DFT results

monoclinic Ti9AlGa5 (Cm, No. 8); PET-OMat-S (machine-learned potential); isotropic shear modulus μ (Hill approximation) 39.32 GPa; isotropic Young's modulus in the Voigt–Reuss–Hill (VRH) scheme 105.8 GPa; frequency of the highest optical mode at Γ in the computed cell 326.1 cm⁻¹; ΔH_mix relative to Ti3Al2 (R-3m) and Ti3Ga2 (R-3m) -0.680 meV/atom; Poisson's ratio (Voigt–Reuss–Hill average) 0.345; isotropic aggregate VP 5.513 km s⁻¹